Relaxed structures from a DFT study of La on Cd's site in Mg3CdTe4 (P-43m)

They can include metastable forms and reference structures, such as a clean host or a free molecule. Learned potentials proposed many of the starting structures, and made any amorphous part.

A periodic cell (Cd5LaMg18Te24, charge +1), relaxed in r2SCAN+rVV10:
48
Lattice="6.4584 -6.4584 6.4584 6.4584 -6.4584 -6.4584 6.4584 12.9167 0" pbc="T T T"
La 6.456 -6.443 -6.45
Te 11.31 -1.599 -4.794
Te 8.066 1.603 -4.787
Te 8.243 -4.672 -4.684
Te 11.141 4.671 -4.698
Mg 9.769 -6.46 -3.151
Mg 12.92 -3.225 -3.222
Mg 6.451 -3.147 -3.15
Mg 9.689 0 -3.212
Mg 6.446 3.225 -3.222
Mg 12.921 3.151 -3.154
Mg 9.61 6.458 -3.159
Te 8.062 -8.061 -1.661
Te 11.31 8.061 -1.662
Te 11.317 -4.801 -1.589
Te 8.111 -1.605 -1.587
Te 14.561 -1.637 -1.636
Te 4.807 1.634 -1.635
Te 11.265 1.606 -1.586
Te 8.06 4.8 -1.599
Cd 6.457 -6.457 0.017
Cd 12.941 -6.467 -0.001
Mg 3.299 -3.289 -0.001
Mg 16.062 -3.314 -0.022
Mg 9.691 -3.227 0.021
Cd 6.473 0.048 0
Cd 12.902 -0.047 0.003
Mg 9.68 3.228 0.017
Mg 3.311 3.314 -0.02
Mg 16.069 3.29 0
Cd 6.438 6.466 -0.012
Te 11.306 -8.126 1.597
Te 8.088 -4.826 1.639
Te 4.801 -1.587 1.591
Te 14.568 1.592 1.597
Te 11.281 4.828 1.635
Te 8.063 8.127 1.594
Te 11.279 -1.647 1.655
Te 8.09 1.651 1.654
Mg 6.482 -3.141 3.144
Mg 9.606 6.436 3.147
Mg 9.757 -6.442 3.153
Mg 9.681 -0.002 3.216
Mg 12.882 3.145 3.15
Te 4.687 -4.68 4.658
Te 14.667 4.685 4.67
Te 8.1 -1.638 4.817
Te 11.266 1.631 4.814

A periodic cell (Cd5LaMg18Te24, charge -1), relaxed in r2SCAN+rVV10:
48
Lattice="6.4584 -6.4584 6.4584 6.4584 -6.4584 -6.4584 6.4584 12.9167 0" pbc="T T T"
La 13.116 6.253 -6.251
Te 11.311 -1.63 -4.765
Te 8.014 1.533 -4.827
Te 10.986 4.713 -4.664
Te 8.165 -4.53 -4.645
Mg 9.294 -6.91 -3.593
Mg 13.424 3.675 -3.646
Mg 12.857 -3.342 -3.197
Mg 9.768 0.084 -3.195
Mg 6.374 -3.149 -3.013
Mg 9.64 6.55 -3.043
Te 11.132 -4.996 -1.794
Te 11.443 1.79 -1.8
Te 14.499 -1.729 -1.624
Te 8.175 -1.564 -1.609
Te 4.815 1.633 -1.624
Te 17.692 1.657 -1.648
Te 8.055 4.766 -1.619
Te 8.05 -8.049 -1.374
Te 4.653 -4.645 -1.441
Cd 12.84 -6.439 -0.13
Mg 9.751 -3.292 -0.086
Cd 12.834 0.033 -0.142
Mg 9.783 3.192 -0.086
Cd 6.337 -6.312 0.043
Mg 16.036 -3.336 0.008
Cd 6.568 0.08 -0.007
Mg 3.297 3.309 0.013
Cd 6.439 6.395 -0.005
Mg 16.124 3.207 0.086
Mg 2.817 -2.787 0.493
Te 11.368 -8.128 1.609
Te 8.134 -4.781 1.632
Te 5.058 -1.603 1.649
Te 11.293 -1.648 1.567
Te 14.539 1.503 1.601
Te 8.174 1.695 1.635
Te 11.266 4.807 1.634
Te 8.117 7.882 1.658
Mg 9.779 -6.439 3.097
Mg 12.882 3.12 3.097
Mg 12.904 -3.235 3.187
Mg 9.714 -0.021 3.18
Mg 6.52 -3.248 3.275
Mg 9.683 6.352 3.292
Te 14.666 4.695 4.512
Te 8.149 -1.619 4.822
Te 11.284 1.618 4.833

A periodic cell (Cd5LaMg18Te24, charge -1, atomic moments summing to 0.7 μB), relaxed in r2SCAN+rVV10 with forces of up to 0.17 eV/Å left:
48
Lattice="6.4584 -6.4584 6.4584 6.4584 -6.4584 -6.4584 6.4584 12.9167 0" pbc="T T T"
Te 11.309 -1.604 -4.787
Te 8.026 1.567 -4.808
Te 8.186 -4.495 -4.572
Te 10.961 4.724 -4.611
Mg 9.626 -6.543 -3.388
Mg 12.968 3.295 -3.359
Mg 9.696 0.022 -3.217
Mg 6.32 -3.114 -3.083
Mg 9.576 6.574 -3.104
Te 11.243 -4.877 -1.698
Te 11.327 1.661 -1.68
Te 8.061 -8.061 -1.645
Te 14.556 -1.697 -1.646
Te 8.092 -1.56 -1.602
Te 4.781 1.609 -1.6
Te 8.008 4.813 -1.625
Te 11.128 8.233 -1.484
Cd 12.907 -6.463 -0.085
Cd 6.409 -6.385 -0.069
Mg 9.689 -3.236 -0.064
Cd 12.879 -0.059 -0.077
Mg 9.701 3.248 -0.073
Mg 16.13 3.205 -0.076
Mg 16.061 -3.292 0.031
Mg 3.262 3.299 0.028
Cd 6.467 6.469 0.038
Cd 6.503 0.057 0.055
La 0.427 -0.384 0.248
Mg 2.979 -2.913 0.26
Te 11.303 -8.106 1.53
Te 14.526 1.569 1.523
Te 8.099 -4.802 1.581
Te 11.268 -1.663 1.614
Te 8.156 1.687 1.645
Te 11.254 4.851 1.566
Te 4.997 -1.638 1.703
Te 8.119 7.999 1.693
Mg 12.842 3.147 3.042
Mg 9.754 -6.419 3.075
Mg 12.872 -3.26 3.231
Mg 9.73 0.018 3.216
Mg 6.447 3.199 3.232
Mg 6.52 -3.289 3.303
Mg 9.735 6.428 3.292
Te 14.737 4.598 4.386
Te 8.159 -1.617 4.812
Te 11.3 1.659 4.846
Te 4.89 -4.887 4.871

A periodic cell (Cd5LaMg18Te24, charge -3), relaxed in r2SCAN+rVV10 with forces of up to 0.11 eV/Å left:
48
Lattice="6.4584 -6.4584 6.4584 6.4584 -6.4584 -6.4584 6.4584 12.9167 0" pbc="T T T"
Te 8.004 -4.633 -4.835
Te 11.266 -1.686 -4.777
Te 10.955 4.666 -4.43
Mg 9.048 -7.034 -3.839
Mg 13.383 3.47 -3.598
Mg 9.713 0.121 -3.313
Mg 12.807 -3.366 -3.175
Mg 6.371 -3.151 -3.133
Mg 9.548 6.632 -3.062
Te 11.082 -5.027 -1.822
Te 11.431 1.684 -1.791
Te 8.155 -1.559 -1.687
Te 4.869 1.693 -1.657
Te 14.331 -1.721 -1.593
Te 8.016 4.781 -1.613
Te 11.234 -11.105 -1.543
Te 4.683 -4.624 -1.491
Te 8.096 -8.07 -1.442
Mg 16.591 -2.861 -0.451
Mg 9.764 3.17 -0.171
Cd 6.367 -6.336 -0.083
Cd 12.915 -6.275 -0.096
Mg 9.733 -3.292 -0.145
Cd 6.559 0.068 -0.028
Cd 12.883 0.101 0.008
Mg 3.239 3.28 -0.012
La 6.425 12.42 0.007
Mg 16.061 3.246 0.206
Cd 6.609 6.393 0.227
Mg 9.22 9.989 0.515
Te 11.258 4.807 1.447
Te 14.659 -4.722 1.452
Te 11.383 -7.997 1.584
Te 8.071 -4.744 1.608
Te 11.26 -1.69 1.551
Te 4.991 -1.578 1.605
Te 8.177 1.688 1.638
Te 14.356 1.715 1.784
Te 8.357 7.727 1.907
Mg 9.78 -6.339 3.09
Mg 12.991 -3.247 3.098
Mg 9.704 -0.079 3.178
Mg 6.447 -3.194 3.272
Mg 12.483 3.534 3.592
Mg 10.227 5.866 3.825
Te 8.415 -8.25 4.493
Te 8.096 -1.607 4.819
Te 11.349 1.328 4.892

A periodic cell (Cd5LaMg18Te24, charge -3, atomic moments summing to 0.6 μB), relaxed in r2SCAN+rVV10 with forces of up to 0.18 eV/Å left:
48
Lattice="6.4584 -6.4584 6.4584 6.4584 -6.4584 -6.4584 6.4584 12.9167 0" pbc="T T T"
Te 8.203 -4.864 -4.801
Te 11.2 4.417 -4.385
Mg 9.755 6.693 -3.616
Mg 9.647 0.047 -3.351
Mg 6.445 -3.31 -3.327
Mg 12.776 -3.28 -3.294
Mg 9.664 -6.633 -3.211
Mg 13.122 2.978 -3.072
Te 8.119 4.942 -1.795
Te 11.248 -4.938 -1.676
Te 8.088 -1.642 -1.734
Te 4.868 1.687 -1.729
Te 11.299 8.075 -1.672
Te 14.16 -1.651 -1.601
Te 1.806 -1.609 -1.571
Te 11.234 1.508 -1.594
Te 14.694 4.641 -1.481
Mg 16.519 -2.645 -0.436
Mg 9.65 3.289 -0.176
Mg 9.682 -3.26 -0.107
Cd 6.507 0.055 -0.106
Mg 3.231 3.203 -0.053
Cd 12.92 6.345 -0.143
La 18.755 -0.023 -0.018
Cd 6.572 6.459 0.01
Mg 9.688 9.561 0.049
Cd 12.976 -6.395 0.062
Cd 12.865 0.087 0.228
Mg 16.281 2.756 0.327
Te 8.121 -4.898 1.531
Te 14.653 -4.693 1.483
Te 4.874 -1.581 1.496
Te 4.788 4.82 1.55
Te 11.193 4.844 1.471
Te 11.32 -8.094 1.594
Te 11.17 -1.708 1.644
Te 8.098 1.687 1.584
Te 8.241 7.884 1.73
Te 14.165 1.882 1.921
Mg 6.573 -3.144 3.027
Mg 13.005 -3.206 3.136
Mg 9.74 -6.488 3.194
Mg 9.654 0.002 3.214
Mg 12.366 3.767 3.795
Mg 10.044 5.958 3.812
Te 4.661 -4.453 4.419
Te 8.067 -1.636 4.805
Te 11.195 1.471 4.914

A periodic cell (Cd5LaMg18Te24, charge -2, atomic moments summing to 0.3 μB), relaxed in r2SCAN+rVV10 with forces of up to 0.20 eV/Å left:
48
Lattice="6.4584 -6.4584 6.4584 6.4584 -6.4584 -6.4584 6.4584 12.9167 0" pbc="T T T"
Te 7.949 -4.654 -4.862
Te 11.243 -1.667 -4.781
Te 10.95 4.63 -4.399
Mg 9.062 -7.001 -3.811
Mg 13.405 3.5 -3.584
Mg 12.805 -3.364 -3.214
Mg 9.73 0.103 -3.245
Mg 6.383 -3.172 -3.103
Mg 9.616 6.611 -3
Te 11.075 -4.992 -1.825
Te 11.435 1.723 -1.77
Te 8.162 -1.578 -1.659
Te 11.294 -11.107 -1.606
Te 14.401 -1.752 -1.627
Te 4.859 1.679 -1.629
Te 8.022 4.808 -1.588
Te 8.075 -8.043 -1.42
Te 4.692 -4.62 -1.434
Cd 12.858 -6.338 -0.145
Mg 9.754 -3.275 -0.107
Mg 16.209 -3.117 -0.081
Cd 12.842 0.02 -0.078
Mg 9.777 3.21 -0.12
Cd 6.365 -6.327 0.005
Cd 6.573 0.063 -0.017
Mg 3.216 3.265 -0.001
La 6.363 12.402 -0.011
Mg 9.685 -9.644 0.113
Cd 6.506 6.409 0.155
Mg 9.232 10.026 0.512
Te 14.558 -4.812 1.539
Te 11.389 -8.026 1.603
Te 8.107 -4.737 1.625
Te 4.991 -1.557 1.621
Te 11.271 -1.645 1.598
Te 14.536 1.554 1.614
Te 8.184 1.7 1.631
Te 11.291 4.792 1.582
Te 8.29 7.739 1.84
Mg 9.792 -6.356 3.101
Mg 12.952 -3.219 3.163
Mg 9.759 0.036 3.225
Mg 12.878 3.211 3.166
Mg 6.506 -3.146 3.253
Mg 9.959 6.169 3.596
Te 8.366 -8.264 4.472
Te 8.153 -1.556 4.817
Te 11.381 1.599 4.896

A periodic cell (Cd5LaMg18Te24, atomic moments summing to 0.3 μB), relaxed in r2SCAN+rVV10:
48
Lattice="6.4584 -6.4584 6.4584 6.4584 -6.4584 -6.4584 6.4584 12.9167 0" pbc="T T T"
La 13.135 6.218 -6.217
Te 11.299 -1.611 -4.782
Te 8.026 1.56 -4.814
Te 8.217 -4.541 -4.651
Te 10.976 4.669 -4.647
Mg 9.619 -6.548 -3.292
Mg 13.032 3.317 -3.318
Mg 12.896 -3.267 -3.226
Mg 9.716 0.043 -3.21
Mg 6.389 -3.127 -3.083
Mg 9.598 6.538 -3.09
Te 11.243 -4.876 -1.679
Te 14.538 -1.675 -1.654
Te 11.35 1.688 -1.685
Te 8.066 -8.058 -1.569
Te 8.13 -1.574 -1.601
Te 4.818 1.63 -1.629
Te 8.043 4.798 -1.611
Te 4.747 -4.738 -1.533
Cd 12.897 -6.483 -0.067
Cd 12.884 -0.031 -0.063
Cd 6.42 -6.401 0.027
Mg 16.025 -3.338 -0.025
Mg 9.711 -3.238 -0.038
Cd 6.512 0.056 0.02
Mg 9.719 3.228 -0.045
Mg 16.12 3.219 -0.006
Mg 3.304 3.326 -0.029
Cd 6.441 6.442 0.012
Mg 3.097 -3.074 0.131
Te 11.317 -8.13 1.584
Te 8.101 -4.779 1.62
Te 4.892 -1.599 1.634
Te 11.286 -1.648 1.612
Te 14.551 1.56 1.577
Te 8.137 1.682 1.641
Te 11.253 4.833 1.618
Te 8.098 8.037 1.633
Mg 9.775 -6.409 3.092
Mg 12.861 3.134 3.087
Mg 6.461 -3.225 3.232
Mg 12.905 -3.236 3.212
Mg 9.705 -0.001 3.196
Mg 9.676 6.435 3.242
Te 14.68 4.686 4.503
Te 8.119 -1.63 4.79
Te 11.283 1.631 4.823
Te 11.292 8.074 4.83

A periodic cell (Cd5LaMg18Te24, charge +1), relaxed in r2SCAN+rVV10 with forces of up to 0.19 eV/Å left:
48
Lattice="6.4584 -6.4584 6.4584 6.4584 -6.4584 -6.4584 6.4584 12.9167 0" pbc="T T T"
Te 11.337 -1.579 -4.795
Te 8.105 1.633 -4.79
Te 11.244 4.782 -4.8
Te 8.267 -4.654 -4.652
Mg 12.92 -3.229 -3.216
Mg 9.702 0.008 -3.21
Mg 12.925 3.199 -3.199
Mg 9.65 6.459 -3.204
Mg 9.777 -6.463 -3.133
Mg 6.454 -3.146 -3.136
Te 11.315 8.056 -1.655
Te 8.061 -8.054 -1.648
Te 11.326 -4.805 -1.571
Te 8.117 -1.594 -1.581
Te 14.563 -1.641 -1.635
Te 4.796 1.642 -1.644
Te 11.283 1.643 -1.619
Te 8.092 4.804 -1.637
Cd 6.457 -6.457 0.026
Cd 12.983 -6.448 0.002
Mg 3.303 -3.294 0.001
Mg 16.11 -3.274 -0.017
Mg 9.687 -3.229 0.031
Cd 12.896 -0.032 -0.029
Cd 6.478 0.071 -0.013
Mg 9.684 3.229 0.009
Mg 3.329 3.327 0.005
Mg 16.066 3.291 0.009
Cd 6.464 6.462 -0.049
Te 11.338 -8.125 1.579
Te 4.8 -1.567 1.574
Te 11.283 -1.631 1.64
Te 14.559 1.588 1.588
Te 11.279 4.828 1.639
Te 8.057 8.124 1.579
Te 8.082 -4.832 1.659
Te 8.096 1.652 1.653
Mg 9.776 -6.462 3.138
Mg 6.459 -3.13 3.135
Mg 12.874 3.131 3.145
Mg 9.59 6.432 3.142
Mg 12.904 -3.226 3.223
Mg 9.674 -0.013 3.217
Te 14.688 4.663 4.647
Te 11.118 8.248 4.64
Te 8.099 -1.659 4.823
Te 11.262 1.622 4.811
La 6.57 -6.326 6.352

A periodic cell (Cd5LaMg18Te24, atomic moments summing to 0.4 μB), relaxed in r2SCAN+rVV10 with forces of up to 0.10 eV/Å left:
48
Lattice="6.4584 -6.4584 6.4584 6.4584 -6.4584 -6.4584 6.4584 12.9167 0" pbc="T T T"
La 6.466 -6.447 -6.439
Te 11.302 -1.595 -4.789
Te 8.07 1.597 -4.788
Te 8.284 -4.649 -4.626
Te 11.099 4.659 -4.638
Mg 9.769 -6.455 -3.154
Mg 6.47 -3.164 -3.162
Mg 12.915 -3.226 -3.217
Mg 9.687 0.002 -3.198
Mg 6.452 3.225 -3.219
Mg 12.897 3.165 -3.168
Mg 9.606 6.451 -3.161
Te 14.522 4.85 -1.652
Te 11.333 -4.813 -1.575
Te 14.573 -1.653 -1.642
Te 8.096 -1.59 -1.575
Te 4.798 1.65 -1.642
Te 11.279 1.589 -1.572
Te 8.042 4.809 -1.581
Te 11.303 8.067 -1.649
Cd 12.954 -6.486 0.001
Mg 3.27 -3.255 -0.024
Mg 16.091 -3.294 0.009
Mg 9.687 -3.227 0.009
Cd 12.921 -0.066 0.004
Cd 6.456 0.065 0.001
Mg 9.686 3.227 0.008
Mg 3.283 3.297 0.006
Mg 16.095 3.256 -0.026
Cd 6.42 6.48 -0.007
Cd 12.914 6.458 0.009
Te 11.318 -8.137 1.581
Te 8.092 -4.824 1.628
Te 4.808 -1.584 1.584
Te 14.562 1.588 1.588
Te 11.276 4.828 1.629
Te 8.046 8.135 1.578
Te 11.276 -1.649 1.654
Te 8.093 1.653 1.653
Mg 9.762 -6.459 3.146
Mg 9.603 6.461 3.145
Mg 6.457 -3.16 3.152
Mg 9.684 0.002 3.219
Mg 12.908 3.161 3.154
Te 8.242 -8.238 4.616
Te 11.124 8.24 4.613
Te 8.106 -1.645 4.806
Te 11.263 1.643 4.808

A periodic cell (Cd11LaMg36Te48, charge +1), relaxed in r2SCAN+rVV10 with forces of up to 0.10 eV/Å left:
96
Lattice="6.4584 12.9167 6.4584 6.4584 6.4584 -12.9167 -6.4584 12.9167 -6.4584" pbc="T T T"
Mg 0.02 16.064 -16.068
Te 1.63 17.746 -14.558
Mg 3.151 9.765 -12.91
Cd 0.009 12.926 -12.914
Mg 3.236 16.141 -12.916
Cd 0.007 19.385 -12.906
Mg 3.233 22.61 -12.905
Te 4.828 11.274 -11.295
Te 1.639 14.551 -11.286
Te -1.633 17.742 -11.292
Te 4.824 17.737 -11.288
Te 1.64 21.013 -11.282
Te 4.822 24.209 -11.285
Mg -3.149 12.934 -9.776
Mg 0.017 9.686 -9.699
Mg 3.226 12.919 -9.689
Mg 6.448 16.136 -9.7
Mg 0.008 16.152 -9.702
Mg 3.23 19.37 -9.697
Mg 6.443 22.606 -9.702
Mg 3.22 25.817 -9.687
Mg 3.148 6.472 -9.612
Mg 6.439 9.773 -9.606
Te 4.826 8.088 -8.104
Te 1.635 11.281 -8.102
Te 8.11 11.322 -8.057
Te -1.636 14.546 -8.1
Te 4.819 14.551 -8.102
Te 1.642 17.73 -8.108
Te 8.092 17.742 -8.099
Te 4.827 21.005 -8.112
Te 1.631 24.19 -8.1
Te 8.063 24.23 -8.126
Te 4.796 27.438 -8.067
Mg 3.23 3.232 -6.454
Cd 0.009 6.474 -6.462
Mg -3.15 9.612 -6.453
Mg 3.224 9.694 -6.459
Cd 0.02 12.925 -6.461
Cd 6.426 12.92 -6.45
Mg 3.229 16.145 -6.466
Mg 9.596 16.059 -6.486
Mg -3.139 16.232 -6.488
Cd 0.016 19.378 -6.499
Cd 6.44 19.372 -6.471
Mg 3.236 22.597 -6.487
Te 1.664 20.981 -4.865
Te 4.854 24.171 -4.861
Te 1.638 8.095 -4.829
Te -1.637 11.288 -4.84
Te 4.815 11.273 -4.825
Te 8.057 14.52 -4.799
Te 1.64 14.556 -4.826
Te 4.827 17.735 -4.837
Te -1.593 17.781 -4.816
Te 8.104 20.995 -4.844
Te -4.677 14.698 -4.688
Te 11.143 17.598 -4.697
Mg 0.023 3.311 -3.324
Mg -0.025 22.52 -3.327
Mg -3.229 6.468 -3.239
Mg 3.237 6.464 -3.242
Mg 0.005 9.684 -3.235
Mg 6.456 9.686 -3.239
Mg -3.142 12.896 -3.15
Mg 3.225 12.912 -3.237
Mg 6.435 16.139 -3.231
Mg 0.017 16.152 -3.233
Mg 3.236 19.359 -3.247
Te 1.759 24.066 -1.78
Te 4.854 20.984 -1.675
Te 1.631 4.819 -1.639
Te -1.64 8.097 -1.649
Te 4.822 8.094 -1.647
Te 1.633 11.278 -1.645
Te 4.811 14.547 -1.64
Te -1.604 14.579 -1.61
Te 1.639 17.749 -1.643
Te 8.058 17.713 -1.61
Te -1.631 21.017 -1.637
Cd -0.002 6.471 -0.01
Mg 3.221 9.676 -0.019
Cd 0 12.898 -0.008
Cd 6.455 12.914 -0.029
Mg 3.222 16.148 -0.022
Cd 0 19.362 -0.007
Te 1.635 8.09 1.629
Te 4.824 11.281 1.621
Te 8.086 14.54 1.629
Te 1.604 14.573 1.598
Te 4.801 17.773 1.593
Te 1.63 21.022 1.62
Mg 3.147 12.892 3.136
Mg 3.228 6.463 3.22
Te 4.692 14.686 4.675
La 6.457 12.921 6.453

A periodic cell (Cd5LaMg18Te24, charge +1), relaxed in HSE06:
48
Lattice="6.4584 -6.4584 6.4584 6.4584 -6.4584 -6.4584 6.4584 12.9167 0" pbc="T T T"
La 6.456 -6.443 -6.45
Te 11.31 -1.599 -4.794
Te 8.066 1.603 -4.787
Te 8.243 -4.672 -4.684
Te 11.141 4.671 -4.698
Mg 9.769 -6.46 -3.151
Mg 12.92 -3.225 -3.222
Mg 6.451 -3.147 -3.15
Mg 9.689 0 -3.212
Mg 6.446 3.225 -3.222
Mg 12.921 3.151 -3.154
Mg 9.61 6.458 -3.159
Te 8.062 -8.061 -1.661
Te 11.31 8.061 -1.662
Te 11.317 -4.801 -1.589
Te 8.111 -1.605 -1.587
Te 14.561 -1.637 -1.636
Te 4.807 1.634 -1.635
Te 11.265 1.606 -1.586
Te 8.06 4.8 -1.599
Cd 6.457 -6.457 0.017
Cd 12.941 -6.467 -0.001
Mg 3.299 -3.289 -0.001
Mg 16.062 -3.314 -0.022
Mg 9.691 -3.227 0.021
Cd 6.473 0.048 0
Cd 12.902 -0.047 0.003
Mg 9.68 3.228 0.017
Mg 3.311 3.314 -0.02
Mg 16.069 3.29 0
Cd 6.438 6.466 -0.012
Te 11.306 -8.126 1.597
Te 8.088 -4.826 1.639
Te 4.801 -1.587 1.591
Te 14.568 1.592 1.597
Te 11.281 4.828 1.635
Te 8.063 8.127 1.594
Te 11.279 -1.647 1.655
Te 8.09 1.651 1.654
Mg 6.482 -3.141 3.144
Mg 9.606 6.436 3.147
Mg 9.757 -6.442 3.153
Mg 9.681 -0.002 3.216
Mg 12.882 3.145 3.15
Te 4.687 -4.68 4.658
Te 14.667 4.685 4.67
Te 8.1 -1.638 4.817
Te 11.266 1.631 4.814

A periodic cell (Cd5LaMg18Te24, net moment 1 μB), relaxed in HSE06 with forces of up to 0.16 eV/Å left:
48
Lattice="6.4584 -6.4584 6.4584 6.4584 -6.4584 -6.4584 6.4584 12.9167 0" pbc="T T T"
La 6.474 -6.423 -6.43
Te 11.302 -1.588 -4.795
Te 8.074 1.592 -4.792
Te 8.264 -4.645 -4.633
Te 11.116 4.659 -4.647
Mg 9.759 -6.437 -3.154
Mg 6.469 -3.156 -3.154
Mg 12.912 -3.216 -3.216
Mg 9.687 0 -3.191
Mg 6.453 3.216 -3.219
Mg 12.897 3.161 -3.16
Mg 9.614 6.439 -3.164
Te 8.069 -8.068 -1.652
Te 11.298 8.07 -1.651
Te 11.339 -4.812 -1.572
Te 8.093 -1.585 -1.562
Te 14.58 -1.645 -1.648
Te 4.788 1.644 -1.648
Te 11.278 1.588 -1.564
Te 8.037 4.809 -1.583
Cd 12.959 -6.498 -0.001
Mg 16.093 -3.289 0.008
Mg 3.264 -3.244 -0.034
Mg 9.688 -3.232 0.012
Cd 12.926 -0.074 0.004
Cd 6.447 0.077 0.004
Mg 9.681 3.232 0.011
Mg 16.102 3.245 -0.035
Mg 3.28 3.293 0.008
Cd 6.42 6.494 -0.009
Cd 12.913 6.459 0.003
Te 11.315 -8.139 1.582
Te 8.089 -4.825 1.628
Te 4.793 -1.572 1.582
Te 14.572 1.578 1.585
Te 11.276 4.828 1.627
Te 8.052 8.141 1.58
Te 11.28 -1.654 1.656
Te 8.088 1.658 1.657
Mg 9.748 -6.47 3.144
Mg 6.446 -3.158 3.142
Mg 12.912 3.158 3.142
Mg 9.618 6.472 3.147
Mg 9.682 0 3.216
Te 4.696 -4.692 4.631
Te 14.672 4.689 4.625
Te 8.106 -1.654 4.799
Te 11.261 1.648 4.801

A periodic cell (Cd5LaMg18Te24, charge -1), relaxed in HSE06 with forces of up to 0.22 eV/Å left:
48
Lattice="6.4584 -6.4584 6.4584 6.4584 -6.4584 -6.4584 6.4584 12.9167 0" pbc="T T T"
La 13.147 6.222 -6.209
Te 11.307 -1.63 -4.762
Te 8.018 1.534 -4.82
Te 8.179 -4.512 -4.639
Te 10.967 4.695 -4.648
Mg 13.42 3.683 -3.657
Mg 9.284 -6.904 -3.606
Mg 12.856 -3.34 -3.192
Mg 9.768 0.085 -3.187
Mg 6.369 -3.152 -3.013
Mg 9.641 6.553 -3.038
Te 11.127 -4.995 -1.797
Te 11.445 1.794 -1.803
Te 14.498 -1.724 -1.623
Te 8.171 -1.572 -1.614
Te 4.82 1.631 -1.626
Te 17.698 1.653 -1.647
Te 8.059 4.766 -1.622
Te 8.053 -8.05 -1.383
Te 4.647 -4.641 -1.438
Cd 12.839 -6.434 -0.127
Mg 9.754 -3.291 -0.087
Cd 12.83 0.031 -0.138
Mg 9.783 3.188 -0.088
Cd 6.338 -6.316 0.036
Mg 16.031 -3.341 0.006
Cd 6.568 0.078 -0.008
Mg 3.302 3.312 0.008
Cd 6.437 6.394 -0.006
Mg 16.124 3.206 0.085
Mg 2.803 -2.775 0.492
Te 11.369 -8.127 1.608
Te 8.131 -4.784 1.626
Te 5.052 -1.601 1.644
Te 11.294 -1.648 1.574
Te 14.54 1.502 1.602
Te 8.17 1.697 1.638
Te 11.266 4.807 1.629
Te 8.113 7.885 1.651
Mg 9.783 -6.435 3.094
Mg 12.883 3.12 3.093
Mg 12.905 -3.237 3.189
Mg 9.713 -0.018 3.183
Mg 6.52 -3.244 3.269
Mg 9.68 6.353 3.287
Te 14.681 4.685 4.5
Te 8.145 -1.617 4.827
Te 11.285 1.619 4.832

A periodic cell (Cd5LaMg18Te24, charge -3), relaxed in HSE06 with forces of up to 0.13 eV/Å left:
48
Lattice="6.4584 -6.4584 6.4584 6.4584 -6.4584 -6.4584 6.4584 12.9167 0" pbc="T T T"
Te 8.002 -4.622 -4.842
Te 11.267 -1.676 -4.776
Te 10.936 4.636 -4.411
Mg 9.032 -7.033 -3.857
Mg 13.38 3.475 -3.607
Mg 9.706 0.119 -3.304
Mg 12.797 -3.368 -3.176
Mg 6.369 -3.16 -3.132
Mg 9.553 6.633 -3.06
Te 11.083 -5.032 -1.81
Te 11.427 1.693 -1.805
Te 8.146 -1.567 -1.682
Te 4.868 1.691 -1.658
Te 14.329 -1.722 -1.598
Te 8.026 4.783 -1.618
Te 11.243 -11.098 -1.542
Te 4.672 -4.613 -1.486
Te 8.096 -8.071 -1.449
Mg 16.596 -2.85 -0.451
Mg 9.762 3.163 -0.174
Cd 6.364 -6.336 -0.084
Cd 12.92 -6.27 -0.087
Mg 9.739 -3.289 -0.144
Cd 6.558 0.069 -0.029
Cd 12.884 0.107 0.004
Mg 3.241 3.282 -0.014
La 6.441 12.407 0.031
Mg 16.059 3.244 0.207
Cd 6.608 6.395 0.222
Mg 9.21 9.994 0.515
Te 11.252 4.805 1.447
Te 14.675 -4.713 1.46
Te 11.386 -8.009 1.582
Te 8.077 -4.748 1.6
Te 11.269 -1.689 1.557
Te 4.987 -1.579 1.598
Te 8.172 1.687 1.64
Te 14.36 1.717 1.792
Te 8.352 7.727 1.905
Mg 9.789 -6.345 3.086
Mg 12.994 -3.251 3.101
Mg 9.706 -0.078 3.18
Mg 6.453 -3.191 3.263
Mg 12.478 3.548 3.602
Mg 10.224 5.877 3.822
Te 8.436 -8.28 4.477
Te 8.093 -1.604 4.825
Te 11.347 1.336 4.891

A periodic cell (Cd5LaMg18Te24, charge -2, net moment 1 μB), relaxed in HSE06:
48
Lattice="6.4584 -6.4584 6.4584 6.4584 -6.4584 -6.4584 6.4584 12.9167 0" pbc="T T T"
Te 7.949 -4.644 -4.869
Te 11.245 -1.66 -4.782
Te 10.945 4.612 -4.401
Mg 9.047 -6.998 -3.827
Mg 13.403 3.504 -3.598
Mg 12.801 -3.361 -3.21
Mg 9.729 0.1 -3.235
Mg 6.381 -3.18 -3.103
Mg 9.62 6.604 -3.002
Te 11.079 -4.989 -1.815
Te 11.431 1.727 -1.774
Te 8.153 -1.58 -1.656
Te 11.307 -11.11 -1.602
Te 14.402 -1.744 -1.629
Te 4.854 1.682 -1.633
Te 8.029 4.806 -1.587
Te 8.07 -8.045 -1.429
Te 4.682 -4.619 -1.435
Cd 12.862 -6.331 -0.137
Mg 9.756 -3.27 -0.105
Mg 16.202 -3.12 -0.083
Cd 12.841 0.023 -0.077
Mg 9.774 3.201 -0.117
Cd 6.363 -6.329 0
Cd 6.565 0.067 -0.021
Mg 3.217 3.271 -0.001
La 6.398 12.389 0.029
Mg 9.688 -9.64 0.109
Cd 6.506 6.415 0.151
Mg 9.223 10.028 0.51
Te 14.563 -4.811 1.549
Te 11.393 -8.028 1.604
Te 8.108 -4.74 1.621
Te 4.985 -1.556 1.615
Te 11.273 -1.644 1.605
Te 14.542 1.552 1.613
Te 8.176 1.696 1.635
Te 11.289 4.792 1.579
Te 8.287 7.738 1.837
Mg 9.791 -6.36 3.1
Mg 12.956 -3.219 3.166
Mg 6.51 -3.141 3.246
Mg 9.759 0.038 3.227
Mg 12.882 3.206 3.158
Mg 9.966 6.169 3.598
Te 8.37 -8.277 4.473
Te 8.151 -1.552 4.819
Te 11.381 1.606 4.893
